Within PET-OMat-S (machine-learned potential), Ag2ZnSiTe4 (I-4) is found to have a lowest optical phonon at the zone centre (negative if imaginary) of 26.82 cm⁻¹.

Ir2SnPb3 (Pn-3m, No. 224) (strained +4.5% in shear between [001] and [110]) was studied in DFT (PBEsol), where its lowest optical phonon at the zone centre (negative if imaginary) equals 43.82 cm⁻¹.

Within DFT (r2SCAN), Pd3AgCu2 (P-3m1, No. 164) (strained +1.2% in shear between [11-20] and [0001]) is found to have a lowest optical phonon at the zone centre (negative if imaginary) of 47.84 cm⁻¹.

FrLiHgS2 (I-4m2, No. 119) was studied in DFT (r2SCAN), where its lowest optical phonon at the zone centre (negative if imaginary) equals 39.27 cm⁻¹, its mean electronic relative permittivity equals 5.164 and its long-wavelength refractive index (mean over directions) equals 2.272.

Within DFT (PBEsol), Ti2CuAg3 (P-6m2) (+1.5% biaxial strain in the (11-20) plane, other dimensions held) is found to have a lowest optical phonon at the zone centre (negative if imaginary) of 36.60 cm⁻¹.

Within hybrid DFT (HSE06), TaNb2Mo3 (Cmmm, No. 65) is found to have a lowest optical phonon at the zone centre (negative if imaginary) of 122.4 cm⁻¹.

Within DFT (PBEsol), RuPt2Cd (P4/mmm, No. 123) is found to have a lowest optical phonon at the zone centre (negative if imaginary) of 80.12 cm⁻¹, a resistivity from phonons at 300 K (in the basal plane) of 13.48 μΩ cm, a resistivity from phonons at 300 K (along c) of 36.14 μΩ cm, an electron-phonon coupling constant λ of 0.331 and an electrons' mean free path at 300 K of 6.942 nm.

Within PET-OMat-S (machine-learned potential), NiPtAg2O4 (P2/m, No. 10) is found to have a lowest optical phonon at the zone centre (negative if imaginary) of 24.87 cm⁻¹.